DFT results

At the GGA-PBEsol level, SnGeO4 in I-4m2 shows a formation enthalpy of -1.62 eV atom⁻¹.